Simulation summary

## ordered In₀.₁₂₅Al₀.₈₇₅N (Cm), indium-site bismuth (Bi_{In}), alloy with an ordered atomic arrangement
r²SCAN with HSE06 band edges results
remark: such peaks were too low in GaN
emission peak energy for radiative electron capture in charge state +2: 2.01 eV

## LiNbO3-type LiTaO₃, interstitial nickel atom (Niᵢ)
r²SCAN with HSE06 band edges results
remark: a lower state may be missing; a charge may not be stable; such peaks were too low in GaN
emission peak energy for radiative electron capture in charge state +3: 2.44 eV

## tetragonal PbTiO3 (P4mm), interstitial Al
r²SCAN with HSE06 band edges results
remark: a lower state may be missing; such peaks were too low in GaN
PL band maximum ħω_max for radiative capture of a VBM hole in charge state +2: 1.82 eV

## zinc-blende ZnSe (F-43m), Cu on Zn's site
r²SCAN with HSE06 band edges + a polaron self-interaction correction results
remark: such peaks were too low in GaN; this method missed its lab check on levels
emission peak energy for radiative electron capture in charge state 0: 1.09 eV

## BN (F-43m), interstitial Mg
r²SCAN with HSE06 band edges results
remark: a lower state may be missing; such peaks were too low in GaN
PL band maximum ħω_max for radiative capture of a VBM hole in charge state +1: 2.30 eV

## beta-Si3N4 (P63/m), interstitial Cr
r²SCAN with HSE06 band edges results
remark: a lower state may be missing; such peaks were too low in GaN
emission peak energy for radiative electron capture in charge state +2: 3.09 eV

## zircon-type HfSiO₄, silicon-site lanthanum (La_{Si})
r²SCAN with HSE06 band edges + a polaron self-interaction correction results
remark: a charge may not be stable; such peaks were too low in GaN; this method missed its lab check on levels
emission peak energy for radiative electron capture in charge state 0: 3.30 eV

## sinoite (Si₂ON₂), silicon-site rhodium (Rh_{Si})
r²SCAN with HSE06 band edges results
remark: such peaks were too low in GaN
emission peak energy for radiative electron capture in charge state 0: 2.65 eV

## cubic Y2O3 (Ia-3), Au on Y's site, on the 24d site with 6 O neighbours at a mean 2.28 Å
r²SCAN with HSE06 band edges results
remark: may be too deep; such peaks were too low in GaN
PL band maximum ħω_max for radiative capture of a VBM hole in charge state -1: 1.32 eV

## alpha-quartz SiO₂ (P3₂21), interstitial zinc atom (Znᵢ)
r²SCAN with HSE06 band edges results
remark: a lower state may be missing; an unsure finite-size correction; a charge may not be stable; such peaks were too low in GaN
PL band maximum ħω_max for radiative capture of a VBM hole in charge state +1: 2.55 eV

## 3C-SiC (F-43m), carbon-site potassium (K_{C})
r²SCAN with HSE06 band edges results
remark: an unsure finite-size correction; such peaks were too low in GaN
PL band maximum ħω_max for radiative capture of a VBM hole in charge state +2: 1.08 eV

## ordered Sc₀.₁₂₅Al₀.₈₇₅N (Cm), nitrogen-site boron (B_{N}), ordered compound, not a random alloy, Wyckoff site 2a, 4 × Al at d_avg = 1.94 Å
r²SCAN with HSE06 band edges results
remark: such peaks were too low in GaN
PL band maximum ħω_max for radiative capture of a VBM hole in charge state -1: 2.08 eV